{"formula": "BaPdAsO6", "sg": "P312", "xc": "r2SCAN", "ρλ figure of merit along the worst transport axis [×10⁻¹⁶ Ω m²]": 237, "spin polarization of the current [%]": -98}
{"formula": "TiV2W2", "sg": "P21/m", "xc": "r2SCAN", "electric field gradient (EFG) Vzz at titanium nuclei [×10²¹ V/m²]": -0.41, "η of the EFG at Ti": 0.92, "absolute value of the nuclear quadrupole coupling constant of titanium [MHz]": 2.46, "highest Ti NQR frequency [MHz]": 0.478}
{"formula": "WPO5", "sg": "P212121", "xc": "r2SCAN+U shifted to the HSE06 gap", "static refractive index n(0)": 2.38, "ε_inf": 5.66, "589 nm refractive index": 0.66, "long-wavelength birefringence": 0.235, "589 nm birefringence": 0.363, "photon energy hν at the 1 per micron onset of direct absorption [eV]": 1.17}
{"formula": "Na4Er3BiS8", "sg": "R-3m", "xc": "r2SCAN", "electron effective mass [m₀]": 0.69}
{"formula": "Tl3CrSb3S8", "sg": "R-3m", "xc": "r2SCAN+rVV10", "magnetic moment per atom [μB/atom]": 0.13}
{"formula": "MnGaGe", "sg": "P4/nmm", "xc": "r2SCAN", "real part of the dielectric constant at a wavelength of 633 nm": 1.8, "imaginary dielectric function ε2(633 nm)": 19}
{"formula": "BaFe2In9", "sg": "P6/mmm", "xc": "r2SCAN", "incompressibility [GPa]": 48}
{"formula": "C12H30N4O4", "sg": "P-1", "xc": "r2SCAN+rVV10", "volume per atom [Å³ per atom]": 7.6}
{"formula": "La2ThS5", "sg": "Pnma", "xc": "r2SCAN shifted to the HSE06 gap", "refractive index along the a axis at 589 nm": 2.82, "index of refraction for b-polarized light (589 nm)": 2.83, "n (E ∥ c, λ = 589 nm)": 2.79}
{"formula": "Cu3Au2Al2", "sg": "C2/m", "xc": "r2SCAN", "width of the photon-energy range with hyperbolic dispersion [eV]": 0.00, "mean interband ε″ (800–2500 nm)": 38}
{"formula": "LaCoS3", "sg": "Pnma", "xc": "r2SCAN", "band-gap shift per unit pressure [meV/GPa]": -8.4, "calculated change in band gap per unit volumetric strain [eV]": 0.81, "calculated rate of change of the minimum vertical gap with the natural logarithm of volume [eV]": 0.70, "bulk modulus under hydrostatic loading [GPa]": 97.2}
{"formula": "Fe5Sn", "sg": "Cmmm", "xc": "r2SCAN", "ρ [g/cc]": 8.36}